DFT results

| compound | symmetry | system | method | remark | result |
|---|---|---|---|---|---|
| Mg5In | Amm2, orthorhombic | (100)-oriented surface, 8.1 Å thick | DFT-r2SCAN | doubtful | density of states N(E) averaged over approximately E_F ± 0.2 eV 0.340 states/eV per atom |
| Ru3GaAl2 | Cmmm | (010) surface, 19.0 Å film | DFT-PBEsol | - | density of states N(E) averaged over approximately E_F ± 0.2 eV 0.931 states/eV per atom |
| ZrAu3 | Pmmn | (100) surface, 9.6 Å film | mBEEF | - | density of states N(E) averaged over approximately E_F ± 0.2 eV 0.628 states/eV per atom |
| Pd5In2Ge | Pbam, orthorhombic | (100)-oriented surface, 14.0 Å thick | r²SCAN+SOC | - | density of states N(E) averaged over approximately E_F ± 0.2 eV 0.363 states/eV per atom |
| MoReS3Te | Pm, monoclinic | - | rVV10 | - | density of states N(E) averaged over approximately E_F ± 0.2 eV 0.643 states/eV per atom; Hill shear modulus 23.14 GPa; E_Hill 59.59 GPa; ν_H 0.287 |
| LaCuIn3 | I4mm | (100) surface, 6.8 Å film | GAM | doubtful | density of states N(E) averaged over approximately E_F ± 0.2 eV 0.649 states/eV per atom |
| UCuPO | P4/nmm, tetragonal | (100)-oriented surface, 7.4 Å thick | DFT-r2SCAN | - | density of states N(E) averaged over approximately E_F ± 0.2 eV 0.294 states/eV per atom; spin polarization ratio near the Fermi energy 80.18 %; largest on-site spin moment 2.110 μ_B |
| TaAl | I41/amd, tetragonal | - | DFT-r2SCAN | - | density of states N(E) averaged over approximately E_F ± 0.2 eV 0.523 states/eV per atom; mean Fermi speed 5.342 10⁵ m/s |